formula	symmetry	theory	modulus of rigidity (G) [GPa]	E [GPa]
tetragonal CaAu6Si2	P4/mmm	r2SCAN	22	63
orthorhombic RbAlF4	Pmmn	r2SCAN	35	85
Ca4Au5Ge3	Cm	r2SCAN	34	88
monoclinic Fe2(PO4)Cl	C2/c	r2SCAN+U	29	78
monoclinic Ti3Nb2C4	C2/m	r2SCAN	149	365
hexagonal Y7Pt3	P63mc	r2SCAN	19	53
monoclinic Cu2MgIn2S5	Cm	r2SCAN+rVV10	24	66
Ruddlesden–Popper Sr3Ti2O7	-	PBEsol	90	226
LuPtIn	P-62m	r2SCAN	40	108
V7Rh	Im-3m	r2SCAN	30	86
LaAgZnAs2	P3m1	r2SCAN+rVV10	14	39
A15 Nb3Ga	Pm-3n	r2SCAN	42	116